[DFT-r2SCAN] HfPt2O6 [P-31m]: formation energy = -1.61 eV per atom
[DFT-PBEsol] CaY2Al9 [R-3m]: density of states within about 0.4 eV of the Fermi level = 0.461 states/eV per atom
[DFT-HSE06] TlHgAsS₃ [Cmce, #64], substitutional Cd impurity at the Tl site (Cd(Tl)), 25% Cd doping (remark: doubtful): net spin moment of the cell = 0.500 μB, largest spin moment on one atom = 0.163 μB
[HISS] V₇Mo₂ (100) [C2/m, #12], d_slab = 13.5 Å (remark: doubtful: it includes the strain energy of another functional's geometry): surface energy = 2.96 J/m²
[DFT-HSE06] Y2OS2 [P21/c], (001) surface, 10.1 Å film: calculated smallest direct gap = 3.708 eV
[TM] Ir₂Rh (0001) [P3̄m1, #164], d_slab = 19.8 Å: density of states within about 0.2 eV of the Fermi level = 1.184 states/eV per atom
[DFT-HSE06] Cs₂KCrBr₆ (110) [Fm3̄m, #225], d_slab = 11.8 Å: calculated band gap = 2.66 eV
[r²SCAN+D3(BJ)-ATM] CaZn₄Al₂ (101) [I4/mmm, #139], d_slab = 4.1 Å: surface energy = 1.13 J/m²
[DFT-r2SCAN] Ti₂SnN [P6₃/mmc, #194]: volume = 14.5 Å³ per atom
[r²SCAN+rVV10] Na₂SO₃ [P3̄, #147], neutral Na on the S site (Na(S)), supercell size: 36 atoms, reference: pure elements: formation energy = 6.59 eV
[rMS-RPBEl] hexagonal MgB₂ (101̄1), d_slab = 10.6 Å: density of states within about 0.2 eV of the Fermi level = 0.242 states/eV per atom
[DFT-r2SCAN] TaW₂MoP₄ [P3m1, #156], substitutional S impurity at the P site (S(P)) (next to 3 Mo and 3 W), 1/16 substitution: lattice constant a = 3.253 Å, lattice constant c = 12.88 Å, mean distance from the doped site to its 6 nearest neighbours = 2.458 Å, change in volume per atom = -0.020 %